second transition state in the aqueous oxidation of the Si-Ge bond of Si(GeH3)2F-GeH3 (a cluster model of SiGe) by H2O2, 3 further explicit waters, etchant at 1 mol/L, multistep oxidation; at this point: Ge-O forms, Si-Ge breaks and O-O breaks
functional: B3LYP-D4/C-PCM
internuclear distance of the scissile Si–Ge bond to the leaving group: 2.469 Å
imaginary frequency magnitude: 431 cm-1

second transition state in the aqueous oxidation of the Si-Ge bond of SiH(GeH3)(SiH3)-GeH3 (a cluster model of SiGe) by H2O2, 3 further explicit waters, etchant at 1 mol/L, multistep oxidation; at this point: Ge-O forms, Si-Ge breaks, O-O breaks and 2 H transfers
functional: B3LYP-D4/C-PCM
internuclear distance of the scissile Si–Ge bond to the leaving group: 2.574 Å
imaginary frequency magnitude: 301 cm-1

the fourth transition state in the aqueous cleavage of the Si-Ge bond of SiH2F-GeH3 (a cluster model of SiGe) by F⁻, 3 further explicit waters, etchant at 1 mol/L, associative path; at this point: H transfer
functional: B3LYP-D4/C-PCM
internuclear distance of the scissile Si–Ge bond to the leaving group: 4.248 Å
imaginary frequency magnitude: 1233 cm-1

first intermediate in the aqueous cleavage of the Si-Ge bond of Si(OSiH3)3-GeH3 (a cluster model of SiGe under its native oxide) by HF, 3 further explicit waters, etchant at 1 mol/L, associative path; at this point: adduct
functional: B3LYP-D4/C-PCM
internuclear distance of the scissile Si–Ge bond to the leaving group: 2.393 Å
new-bond length d(Si–F): 1.764 Å
bond angle between the newly attached and departing groups: 87 degrees

second transition state in the aqueous oxidation of the Si-Ge bond of Si(GeH3)(OH)2-GeH3 (a cluster model of SiGe) by H2O2 with NH3, 3 further explicit waters, etchant at 1 mol/L, its parts already together, multistep oxidation; at this point: Ge-O forms, Si-Ge breaks, O-O breaks and H transfer
functional: B3LYP-D4/C-PCM
internuclear distance of the scissile Si–Ge bond to the leaving group: 2.548 Å
imaginary frequency magnitude: 256 cm-1

first transition state in the aqueous oxidation of the Si-Ge bond of SiH(SiH3)2-GeH3 (a cluster model of SiGe) by H2O2, 3 further explicit waters, etchant at 1 mol/L, multistep oxidation; at this point: Si-O forms and 2 H transfers
functional: B3LYP-D4/C-PCM
internuclear distance of the scissile Si–Ge bond to the leaving group: 2.552 Å
imaginary frequency magnitude: 488 cm-1
Si-O distance (forming bond): 1.971 Å
∠(incoming group···central atom–leaving group): 175 degrees

the first transition state in the aqueous cleavage of the Si-Ge bond of Si(GeH3)2(OH)-GeH3 (a cluster model of SiGe) by HF2⁻, 3 further explicit waters, etchant at 1 mol/L, associative path; at this point: Si-F forms and 2 H transfers
functional: B3LYP-D4/C-PCM
internuclear distance of the scissile Si–Ge bond to the leaving group: 2.445 Å
imaginary frequency magnitude: 134 cm-1
Si-F distance (forming bond): 2.170 Å
∠(incoming group···central atom–leaving group): 178 degrees

TS1 for Si–Ge bond cleavage in SiH(SiH3)2-GeH3 (SiGe cluster model) by aqueous OH⁻, 3 further explicit waters, etchant at 1 mol/L, associative path; at this point: Si-O forms
functional: B3LYP-D4/C-PCM
internuclear distance of the scissile Si–Ge bond to the leaving group: 2.448 Å
imaginary frequency magnitude: 105 cm-1
Si-O distance (forming bond): 2.387 Å
∠(incoming group···central atom–leaving group): 176 degrees

transition state in the aqueous oxidation of the Si-Ge bond of Si(GeH3)3-GeH3 (a cluster model of SiGe) by peracetic acid, 3 further explicit waters, etchant at 1 mol/L, one-step oxidation; at this point: Si-O forms, Ge-O forms, Si-Ge breaks, O-O breaks and H transfer
functional: B3LYP-D4/C-PCM
internuclear distance of the scissile Si–Ge bond to the leaving group: 2.496 Å
imaginary frequency magnitude: 479 cm-1
Si-O distance (forming bond): 1.844 Å
∠(incoming group···central atom–leaving group): 71 degrees

second transition state in the aqueous oxidation of the Si-Ge bond of Si(OH)3-GeH3 (a cluster model of SiGe) by HO2⁻, 3 further explicit waters, etchant at 1 mol/L, multistep oxidation; at this point: Ge-O forms, Si-Ge breaks, O-O breaks and H transfer
functional: B3LYP-D4/C-PCM
internuclear distance of the scissile Si–Ge bond to the leaving group: 2.579 Å
imaginary frequency magnitude: 417 cm-1

second transition state (TS2) in the mechanism by which HF cleaves the Si–Ge bond of Si(GeH3)2F-GeH3 (a cluster representing SiGe) in water, 3 further explicit waters, etchant at 1 mol/L, associative path; at this point: Si-Ge breaks and H transfer
functional: B3LYP-D4/C-PCM
internuclear distance of the scissile Si–Ge bond to the leaving group: 3.155 Å
imaginary frequency magnitude: 80 cm-1

first transition state in the aqueous oxidation of the Si-Ge bond of Si(OSiH3)3-GeH3 (a cluster model of SiGe under its native oxide) by peracetic acid, 3 further explicit waters, etchant at 1 mol/L, multistep oxidation; at this point: Si-O forms and H transfer
functional: B3LYP-D4/C-PCM
internuclear distance of the scissile Si–Ge bond to the leaving group: 2.386 Å
imaginary frequency magnitude: 395 cm-1
Si-O distance (forming bond): 2.161 Å
∠(incoming group···central atom–leaving group): 81 degrees

Si(GeH3)2F-GeH3 cluster model of SiGe at the second transition state of Si–Ge cleavage by F⁻(aq), 3 further explicit waters, etchant at 1 mol/L, associative path; at this point: Si-Ge breaks
functional: B3LYP-D4/C-PCM
internuclear distance of the scissile Si–Ge bond to the leaving group: 3.134 Å
imaginary frequency magnitude: 82 cm-1

first intermediate for Si-Ge bond breaking with aqueous HF2⁻ as the etching species (SiGe represented by the SiH3-GeH3 cluster), 3 further explicit waters, etchant at 1 mol/L, associative path; at this point: adduct
functional: B3LYP-D4/C-PCM
internuclear distance of the scissile Si–Ge bond to the leaving group: 2.498 Å
new-bond length d(Si–F): 1.937 Å
bond angle between the newly attached and departing groups: 180 degrees

third transition state for Si–Ge bond cleavage in SiH(OH)2-GeH3 (SiGe cluster model) by HF in water, 3 further explicit waters, etchant at 1 mol/L, associative path; at this point: H transfer
functional: B3LYP-D4/C-PCM
internuclear distance of the scissile Si–Ge bond to the leaving group: 4.462 Å
imaginary frequency magnitude: 368 cm-1

second transition state in the aqueous oxidation of the Si-Ge bond of SiH(SiH3)2-GeH3 (a cluster model of SiGe) by HO2⁻, 3 further explicit waters, etchant at 1 mol/L, multistep oxidation; at this point: Ge-O forms, Si-Ge breaks, O-O breaks and H transfer
functional: B3LYP-D4/C-PCM
internuclear distance of the scissile Si–Ge bond to the leaving group: 2.585 Å
imaginary frequency magnitude: 290 cm-1

third transition state in the aqueous cleavage of the Si-Ge bond of SiH(SiH3)2-GeH3 (a cluster model of SiGe) by water, 3 further explicit waters, in pure water, direct path with no adduct; at this point: 2 H transfers
functional: B3LYP-D4/C-PCM
internuclear distance of the scissile Si–Ge bond to the leaving group: 4.095 Å
imaginary frequency magnitude: 1326 cm-1

the second intermediate in the aqueous cleavage of the Si-Ge bond of SiH3-GeH3 (a cluster model of SiGe) by F⁻, 3 further explicit waters, etchant at 1 mol/L, associative path; at this point: with the bond broken and a new group on the center
functional: B3LYP-D4/C-PCM
internuclear distance of the scissile Si–Ge bond to the leaving group: 3.563 Å
new-bond length d(Si–F): 1.667 Å
bond angle between the newly attached and departing groups: 163 degrees

TS1 for Si–Ge bond cleavage in SiH(GeH3)(SiH3)-GeH3 (SiGe cluster model) by aqueous HF2⁻, 3 further explicit waters, etchant at 1 mol/L, associative path; at this point: Si-F forms
functional: B3LYP-D4/C-PCM
internuclear distance of the scissile Si–Ge bond to the leaving group: 2.389 Å
imaginary frequency magnitude: 82 cm-1
Si-F distance (forming bond): 2.085 Å
∠(incoming group···central atom–leaving group): 88 degrees

second intermediate in the aqueous cleavage of the Si-Ge bond of Si(OSiH3)3-GeH3 (a cluster model of SiGe under its native oxide) by water, 3 further explicit waters, in pure water, associative path; at this point: with the bond broken and a new group on the center
functional: B3LYP-D4/C-PCM
internuclear distance of the scissile Si–Ge bond to the leaving group: 4.389 Å

TS2 of the aqueous SiH3-GeH3 + H2O reaction (Si–Ge cleavage, cluster model of SiGe), 3 further explicit waters, in pure water, direct path with no adduct; at this point: 2 H transfers
functional: B3LYP-D4/C-PCM
internuclear distance of the scissile Si–Ge bond to the leaving group: 4.162 Å
imaginary frequency magnitude: 1266 cm-1

TS1 of SiH2(GeH3)-GeH3 + H2O (Si–Ge scission, HF-assisted, aqueous, SiGe cluster model), 3 further explicit waters, etchant at 1 mol/L, direct path with no adduct; at this point: Si-O forms, Si-Ge breaks and H transfer
functional: B3LYP-D4/C-PCM
internuclear distance of the scissile Si–Ge bond to the leaving group: 2.896 Å
imaginary frequency magnitude: 114 cm-1
Si-O distance (forming bond): 1.792 Å
∠(incoming group···central atom–leaving group): 171 degrees

the second intermediate in the aqueous cleavage of the Si-Ge bond of SiH(SiH3)2-GeH3 (a cluster model of SiGe) by HF, 3 further explicit waters, etchant at 1 mol/L, associative path; at this point: with the bond broken and a new group on the center
functional: B3LYP-D4/C-PCM
internuclear distance of the scissile Si–Ge bond to the leaving group: 3.691 Å
new-bond length d(Si–F): 1.674 Å
bond angle between the newly attached and departing groups: 169 degrees

second transition state in the aqueous oxidation of the Si-Ge bond of SiF3-GeH3 (a cluster model of SiGe) by peracetic acid, 3 further explicit waters, etchant at 1 mol/L, multistep oxidation; at this point: Ge-O forms, Si-Ge breaks, O-O breaks and H transfer
functional: B3LYP-D4/C-PCM
internuclear distance of the scissile Si–Ge bond to the leaving group: 2.481 Å
imaginary frequency magnitude: 456 cm-1